Simulation summary

formula; symmetry; system; method; remark; result
AgInSn; P3m1; (11-20) surface, 8.7 Å film; DFT-r2SCAN; -; "mean distance to the nearest neighbour 2.834 Å; distance between the film's outermost nuclei 7.123 Å; shortest distance between two atoms 2.790 Å"
ZrO2; -; (100) film, about 10 Å thick, with Se for the outermost O; DFT-PBEsol; -; "mean distance to the nearest neighbour 2.134 Å; height between the outermost atoms 11.27 Å; distance from a replaced site to the nearest atom of the rest of the film 2.544 Å"
VBGe2 (11-20) surface; P3m1; 5.4 Å thick film; DFT-PBEsol; -; "mean distance to the nearest neighbour 2.066 Å; distance between the film's outermost nuclei 4.235 Å; shortest distance between two atoms 1.734 Å"
Ti2Ag (001) surface; I4/mmm; 12.1 Å thick film; DFT-PBE; -; "mean distance to the nearest neighbour 2.858 Å; distance between the film's outermost nuclei 9.993 Å; shortest distance between two atoms 2.794 Å"
Pb6S5Se (10-10) surface; P-3m1; 3.7 Å thick film; DFT-PBE; -; "mean distance to the nearest neighbour 2.660 Å; distance between the film's outermost nuclei 3.099 Å; shortest distance between two atoms 2.547 Å"
TaGeSi (0001) surface; P3212; 13.4 Å thick film; DFT-PBE; -; "mean distance to the nearest neighbour 2.610 Å; distance between the film's outermost nuclei 11.68 Å; shortest distance between two atoms 2.533 Å"
phase V Na2SO4 (001) surface; -; 12.5 Å thick film; DFT-PBE; -; "mean distance to the nearest neighbour 1.747 Å; distance between the film's outermost nuclei 11.11 Å; shortest distance between two atoms 1.496 Å"
TiCoSi; Pnma; (100) surface, 9.2 Å film; DFT-PBE; -; "mean distance to the nearest neighbour 2.345 Å; distance between the film's outermost nuclei 8.863 Å; shortest distance between two atoms 2.200 Å"
LaBa2TaO6 (010) surface; C2/m; 6.1 Å thick film; DFT-PBEsol; -; "mean distance to the nearest neighbour 2.134 Å; distance between the film's outermost nuclei 4.858 Å; shortest distance between two atoms 1.861 Å"
1T-NiTe2 (10-10) surface; -; 13.3 Å thick film; DFT-PBE; -; "mean distance to the nearest neighbour 2.559 Å; distance between the film's outermost nuclei 12.10 Å; shortest distance between two atoms 2.540 Å"
FePS3; C2/m; isolated sheet, 2 layers thick; rev-vdW-DF2; -; "mean distance to the nearest neighbour 2.130 Å; height between the outermost atoms 9.434 Å; mean spacing of the layers 6.302 Å"
Mg4ZnO5; I4/mmm; (110) surface, 4.2 Å film; DFT-PBEsol; -; "mean distance to the nearest neighbour 2.101 Å; distance between the film's outermost nuclei 2.271 Å; shortest distance between two atoms 2.095 Å"
TaMo2SbN2 (110) surface; P4mm; 6.5 Å thick film; DFT-PBEsol; -; "mean distance to the nearest neighbour 2.068 Å; distance between the film's outermost nuclei 7.896 Å; shortest distance between two atoms 1.809 Å"
Heusler TiFe2Sn; Fm-3m; (110) surface, 8.4 Å film; DFT-PBEsol; doubtful; "mean distance to the nearest neighbour 2.449 Å; distance between the film's outermost nuclei 6.896 Å; shortest distance between two atoms 2.373 Å"
HfTiO4; P2/c; (001) surface, 10.1 Å film; DFT-PBEsol; -; "mean distance to the nearest neighbour 1.940 Å; distance between the film's outermost nuclei 8.526 Å; shortest distance between two atoms 1.884 Å"
zinc-blende InBi (110) surface; -; 14.5 Å thick film; DFT-PBE; -; "mean distance to the nearest neighbour 2.950 Å; distance between the film's outermost nuclei 12.75 Å; shortest distance between two atoms 2.937 Å"